Simulation summary

cubic Mo3Al (space group Pm-3n), interstitial B diffusion | PBEsol + harmonic transition-state theory on rescaled r2SCAN geometries and vibrations (remark: not checked against measurements; most of the impurity would be trapped at vacancies, so a measured diffusivity would be lower) | log10 diffusivity (m²/s, T = 100 °C) -14.1 | log10 diffusivity (m²/s, T = 400 °C) -10.8 | log10 diffusivity (m²/s, T = 800 °C) -9.3 | effective activation energy of diffusivity, −kB d(ln D)/d(1/T), at 400 °C 0.54 eV | log₁₀[D₀/(m² s⁻¹)] at 400 °C -6.8
hexagonal Ti5Si3 (space group P63/mcm), interstitial Ar diffusion, in the fastest direction, along [001] | PBEsol + harmonic transition-state theory on rescaled r2SCAN geometries and vibrations (remark: not checked against measurements; one saddle of the network is mostly a move of host atoms, with an assumed prefactor) | log10 diffusivity (m²/s, T = 100 °C) -34.9 | log10 diffusivity (m²/s, T = 400 °C) -22.4 | log10 diffusivity (m²/s, T = 800 °C) -16.6 | effective activation energy of diffusivity, −kB d(ln D)/d(1/T), at 400 °C 2.08 eV | log₁₀[D₀/(m² s⁻¹)] at 400 °C -6.8
hexagonal Re (space group P63/mmc), interstitial F diffusion, in the fastest direction, along [001] | r2SCAN+rVV10 + harmonic transition-state theory on rescaled r2SCAN geometries and vibrations (remark: not checked against measurements; most of the impurity would be trapped at vacancies, so a measured diffusivity would be lower; reaching this path from the most stable site may cost more) | log10 diffusivity (m²/s, T = 100 °C) -19.3 | log10 diffusivity (m²/s, T = 400 °C) -13.7 | log10 diffusivity (m²/s, T = 800 °C) -11.1 | effective activation energy of diffusivity, −kB d(ln D)/d(1/T), at 400 °C 0.93 eV | log₁₀[D₀/(m² s⁻¹)] at 400 °C -6.7